First-principles data

- Cu2MgGeSe3Te [Cm, monoclinic], in the MgCu2SiSe3Te lattice: SevenNet-l3i5 (machine-learned potential) lowest zone-center optical phonon frequency (negative if imaginary) 44.29 1/cm
- LaRu2Al2 [I4/mmm]: HSE lowest zone-center optical phonon frequency (negative if imaginary) 107.3 1/cm
- VS2 [R3m], -3.6% uniaxial strain along [1-100]: rVV10 lowest zone-center optical phonon frequency (negative if imaginary) 197.3 1/cm
- Li2TaBiO6 [R3]: r²SCAN lowest zone-center optical phonon frequency (negative if imaginary) 162.7 1/cm, ⟨ε_∞⟩ 5.293, static refractive index n(0) averaged over directions 2.301, double refraction (n_e − n_o) 0.082
- Li4Se3S [P3m1], +1.8% shear strain between [0001] and [11-20]: GGA-PBEsol lowest zone-center optical phonon frequency (negative if imaginary) 17.56 1/cm
- Al3In2PAs4 [I-4m2, tetragonal], [001]–[100] shear strain: +3.6%: r²SCAN lowest zone-center optical phonon frequency (negative if imaginary) 50.67 1/cm, ⟨ε_∞⟩ 9.303, static refractive index n(0) averaged over directions 3.050
- AuLaO2 [R-3m, rhombohedral], under biaxial strain of +0.5% in the (0001) plane: GGA-PBEsol lowest zone-center optical phonon frequency (negative if imaginary) 82.41 1/cm
- Mo4W3Nb2 [P-3m1, trigonal]: HISS lowest zone-center optical phonon frequency (negative if imaginary) 126.0 1/cm
- ruthenium disulfide [P42/mnm, tetragonal]: r²SCAN lowest zone-center optical phonon frequency (negative if imaginary) -32.45 1/cm
- Co4CaSrGe4 [Cmmm, orthorhombic]: GGA-PBEsol lowest zone-center optical phonon frequency (negative if imaginary) 100.5 1/cm
- InCu [P63/mmc, hexagonal], -3% uniaxial strain parallel to [1-100]: MACE-MPA-0 (machine-learned potential) lowest zone-center optical phonon frequency (negative if imaginary) 94.42 1/cm
- cadmium oxide [I4/m, tetragonal]: PET-OMAD-S (machine-learned potential) lowest zone-center optical phonon frequency (negative if imaginary) 34.67 1/cm
- VRuO4 [Cmmm], on the lattice of TaRuO4: CHGNet 0.3.0 (machine-learned potential) lowest zone-center optical phonon frequency (negative if imaginary) -218.4 1/cm
- CuTa [P4/nmm, tetragonal]: HSE lowest zone-center optical phonon frequency (negative if imaginary) 106.0 1/cm
- BaNiO3 [P63mc], -1% biaxial strain in the (0001) plane: r²SCAN (remark: doubtful) lowest zone-center optical phonon frequency (negative if imaginary) 35.23 1/cm, ⟨ε_∞⟩ 5.637, static refractive index n(0) averaged over directions 2.374
- tetragonal perovskite SRO [I4/mcm, tetragonal], ε = +2% along [001], all other strain components zero: MACE-MPA-0 (machine-learned potential) lowest zone-center optical phonon frequency (negative if imaginary) -61.37 1/cm